First-principles data

Compound & Symmetry & System & Theory & Remark & Result \\
\hline
InGaZnO$_{4}$ in the amorphous state & - & O atom (bonded to 2 Ga and 1 Zn; to 2 Ga and 2 Zn without the defect; 3.36 Å from the defect) at interstitial H (charge +1; as a hydroxyl; nearest metals Ga at 2.4 Å, Ga at 2.7 Å, Zn at 2.7 Å, Ga at 2.8 Å and Ga at 3.2 Å) & LAK on r2SCAN geometries & such values missed their lab check; a learned potential made the glass; includes a lasting rearrangement of the glass & ¹⁷O QCC (C_Q) -2.47 MHz \\
the reaction HCO* → CO* + H* on Al/Ni-terminated NiAl(110) & - & - & harmonic transition-state theory on rev-vdW-DF2 & this method missed its lab check on barriers & log10 of the rate constant of the forward reaction in s⁻¹ at 200 °C 6.2; log10 of the rate constant of the forward reaction in s⁻¹ at 300 °C 7.5; log10 of the rate constant of the forward reaction in s⁻¹ at 400 °C 8.5; log₁₀(k_−1/s⁻¹), reverse step, per site with θ = 1 for each reacting adsorbate, T = 300 °C 1.2 \\
CH$_{3}$C adsorbed on CoSi(100) exposing both Co and Si atoms & - & - & RPBE//rev-vdW-DF2 & the same calculation in rev-vdW-DF2 missed its lab check & ΔE$_{form}$ (ref. CH$_{4}$(g) and H$_{2}$(g)) 2.60 eV \\
an As dangling bond (backed by two Ga and one As) near the interface of Al2O3 on As-terminated GaAs(001) & - & 1.6 Å into the GaAs from interface 2, the lower As-terminated (001) face of GaAs against Al2O3, total charge 0, reaction: As• + H2 → As-H + H & r²SCAN & one path at one site in one model; the bonds that change differ from those named; the released atom ends up bonded, not free; only H's modes are counted, with one too many at the saddle; not checked against measurements & zero-point energy contribution to the forward reaction barrier for hydrogen (¹H) -0.073 eV; ZPE correction to E$_{a}$,fwd with D in place of H -0.051 eV; ZPE correction to the reverse activation energy (H) -0.111 eV; zero-point shift of the backward barrier, ²H -0.079 eV; ΔE$_{ZPE}$ (reaction, H) 0.038 eV; ΔE$_{ZPE}$ (reaction, D) 0.027 eV \\
SiMe2Cl2 adsorbed on fluorinated α-Al2O3(0001), with 15.3 bridging F per nm² & - & molecular adsorption, coverage 0.73 nm⁻² & rev-vdW-DF2//r2SCAN+rVV10 & not checked against measurements & binding energy to the surface (negative if bound) -0.29 eV \\
Σ65 (740)[001] symmetric tilt grain boundary in fcc Ir & - & - & LAK + Landauer transport & the same calculation in r2SCAN missed its lab check & AR 0.570 fΩ m²; R̄ 53.5 %; Landauer G/A 0.9391 ×10¹⁵ S/m² \\
wurtzite GaN with Sc on 50% of the cation sites & - & (0001) film at -2% biaxial strain, one quasi-random Ga24Sc24N48 cell & GGA-PBEsol & not checked against measurements & longitudinal acoustic velocity along c (open circuit) 6.79 km s⁻¹ \\
Al1 Au1 & P2$_{1}$/m, #11 & - & r2SCAN + SOC & not checked against measurements & ρ·λ figure of merit along a (xx, constant mean free path) 20.1 ×10⁻¹⁶ Ω m²; (ρλ)_yy along b, constant mean free path 15.4 ×10⁻¹⁶ Ω m²; zz component of the ρλ product, constant mean free path approximation 9.97 ×10⁻¹⁶ Ω m²; (ρλ)_xz, constant mean free path 0.913 ×10⁻¹⁶ Ω m²; ρλ averaged over directions at constant λ 13.9 ×10⁻¹⁶ Ω m² \\
amorphous In-Ga oxide (In:Ga = 1:1) & - & O atom (neighbours Ga at 1.83 Å (which has 4 O), In at 2.05 Å (5 O), In at 2.19 Å (6 O); 2.9 Å from the defect) at an O vacancy (charge 0; the missing O was bonded to 3 In; nearest metals In at 1.7 Å, In at 1.9 Å, In at 2.6 Å, Ga at 3.4 Å and Ga at 3.5 Å) & HSE06 ΔSCF on r2SCAN geometries & not checked against measurements; a learned potential made the glass & O 1s core-level binding energy shift relative to the O average in the defect-free film -0.22 eV \\
atomic H adsorbed on Si(100)-(2×1), with one OH and one H on each dimer, and every OH on the same side of the row & - & coverage 0.85 per nm² & r2SCAN+rVV10 & not checked against measurements; a bond of the surface opens & binding energy to the surface (negative if bound) -1.30 eV; E$_{ad}$ referenced to 0.5 H$_{2}$ 1.03 eV \\
(10-10)-oriented 180° domain wall in GaN with the wurtzite structure & - & IDB* zigzag inversion domain boundary, -3% biaxial strain perpendicular to the c axis & HSE06 on r2SCAN+rVV10 geometries & not checked against measurements; small changes of the gap are unreliable & theoretical energy band gap (of a single domain, on the supercell's k-mesh) 3.33 eV; theoretical energy band gap (with the walls, on the supercell's k-mesh) 3.42 eV; ΔE$_{VBM}$ relative to a single domain -0.03 eV; conduction-band edge shift relative to a single domain 0.07 eV \\
Sb on free-standing graphene with a quadruple vacancy formed by removing one C and its three nearest neighbours & - & TS for passing through the sheet & r2SCAN+rVV10 & the spin state depends on the k-mesh & μ_Sb (Hirshfeld) 0.00 μ_B; spin moment of the whole cell (N↑ − N↓) 0 μ_B \\